First-principles data

According to PET-OMat-S (machine-learned potential), tetragonal intermetallic CuCo4 (No. 87) has a shear modulus (Hill average) of 78.16 GPa, a Young's modulus (Hill average) of 204.7 GPa, an elastic constant C11 of 268.7 GPa, an elastic constant C12 of 125.5 GPa, an elastic constant C13 of 145.5 GPa and an elastic constant C33 of 239.6 GPa.

At the LDA level, monoclinic C5H4F2OS2 (No. 15) shows a calculated smallest direct gap of 3.293 eV.

According to PBEsol, Ag2HgSnS3Se (Pm) has an energy relative to the Cm order of 69.33 meV/atom.

According to r2SCAN, orthorhombic SnMgCSe (No. 25) has a density of 4.677 g/cm³ and a mean distance to the nearest neighbour of 2.272 Å.

At the r2SCAN level, orthorhombic intermetallic Ti2Al (No. 63) shows a volume of 16.5 Å³ per atom.

According to PBEsol+D3, BaSrCa2S8 (P422) has a hole mass (harmonic mean over directions) of 0.467 m_e.

According to r2SCAN+rVV10, trigonal Ge2In2S5 (No. 164) has a mean electron effective mass of 0.31 electron masses.

According to r2SCAN+rVV10, rhombohedral intermetallic V2WMn2 (No. 166) (remark: doubtful: a missing or small moment may come from starting with too little spin, or none) has a volume of 12.5 Å³ per atom.

At the r2SCAN+rVV10 level, trigonal iron gallium sulfide (Fe2Ga2S5) (No. 164) (remark: not the ground state) shows a volume of 18.9 Å³ per atom.

At the PBEsol level, SrCaMgAl7 (P-4m2) shows a density of states within about 0.4 eV of the Fermi level of 0.287 states/eV per atom.

According to CHGNet 0.3.0 (machine-learned potential), trigonal rubidium erbium vanadium oxide (Rb3ErV2O8) (No. 164) (remark: not the ground state) has a volume of 18.3 Å³ per atom.

At the PET-OMat-S (machine-learned potential) level, tetragonal manganese nickel antimonide (MnNi2Sb) (No. 123) shows a formation energy of -0.10 eV per atom.

At the rev-vdW-DF2 level, VSn3S7Te (P3m1) shows a volume of 22.7 Å³ per atom.

At the DSH level, tetragonal calcium hydride fluoride (No. 129) shows a median energy of the optical transitions of 12.46 eV.

At the PBEsol level, trigonal Pd2HfTe3Se3 (No. 156) shows a density of states within about 0.2 eV of the Fermi level of 0.471 states/eV per atom.

At the optB88-vdW level, orthorhombic intermetallic V11Ir (No. 71) shows a density of states within about 0.4 eV of the Fermi level of 1.255 states/eV per atom.

According to PBEsol, hexagonal intermetallic Mg2CoSn (No. 194) ((0001)-plane biaxial strain: +1%) has a volume of 18.1 Å³ per atom.

At the GLLB-SC level, Sb2S3 (R-3c) (at 1 GPa) shows a hole mass (harmonic mean over directions) of 0.811 m_e.

At the r2SCAN level, cubic zinc silver sulfide (Zn2AgS4) (No. 227) shows a formation energy of -0.17 eV per atom.

At the HSE06@PBE level, tetragonal ordered Hf0.5Zr0.5O2 (No. 115) shows a calculated band gap of 6.29 eV.

At the GW (G₀W₀@PBE) level, monoclinic barium yttrium lithium selenide (BaYLiSe3) (No. 11) shows a calculated smallest direct gap of 2.597 eV.

According to mBJ, orthorhombic ZrSeTe (No. 24) (+1% uniaxial strain parallel to [010]) has a median energy of the optical transitions of 3.816 eV.

According to r2SCAN+rVV10, trigonal TiHf4Se5Te5 (No. 156) (-1.5% uniaxial strain parallel to [1-100]) has a lattice constant a of 3.777 Å, a lattice constant c of 32.67 Å, a density of 7.320 g/cm³, a mean distance to the nearest neighbour of 2.718 Å, a shortest distance from Se to its first shell of neighbours of 2.557 Å and a longest distance from Se to its first shell of neighbours of 2.682 Å.

At the MACE-MPA-0 (machine-learned potential) level, monoclinic intermetallic Hf2WCr2Mo (No. 12) shows a lowest optical phonon at the zone centre (negative if imaginary) of 102.4 cm⁻¹.